- Al3InTi2 [Cmmm]: PBEsol (remark: without LO-TO splitting) top zone-centre optical mode 338 cm⁻¹
- SnCu2Zr [Fm-3m]: PET-MAD-S 1.6 (machine-learned potential) polycrystalline longitudinal elastic wave velocity vl 4.255 km/s, vt (polycrystal) 1.747 km/s, Debye characteristic temperature from elastic data 231.5 K
- VLi2RbO4 [I-42m]: RPA@r2SCAN formation energy -2.3 eV/atom
- TlAlPAs [Cm], on the lattice of InAlPAs: HISS+SOC computed energy band gap 1.3 eV
- Al3GaAs3Sb [Cm], -1.5% biaxial strain parallel to (100): SevenNet-l3i5 (machine-learned potential) cell volume per atom 25 Å3/atom
- TiO2 [Pna2_1], +1% axial strain in the [010] direction: GFN1-xTB (tight binding) total energy per atom referenced to zero strain 0.220 meV/atom, uniaxial tensile stress (negative in compression) 0.339 GPa
- ZnAg2GeTe4 [I-42m]: PET-MAD-S 1.6 (machine-learned potential) cell volume per atom 31 Å3/atom
- TiGe2C3 [P6_3mc]: r2SCAN cell volume per atom 12 Å3/atom